compound, symmetry, method, remark, "ballistic-limit conductance per cross-sectional area, current crossing the (0001) plane [×10¹⁵ S/m²]", "ballistic-limit conductance per cross-sectional area, current crossing the (10-10) plane [×10¹⁵ S/m²]", "ballistic-limit conductance per cross-sectional area, current crossing the (11-20) plane [×10¹⁵ S/m²]", "ballistic-limit conductance per cross-sectional area, current crossing the (10-11) plane [×10¹⁵ S/m²]", average Sharvin conductance per unit area over all plane orientations [×10¹⁵ S/m²]
Rh3Nb, P6_3/mmc, TASK, not checked against measurements, 0.832, 0.766, 0.763, 0.888, 0.841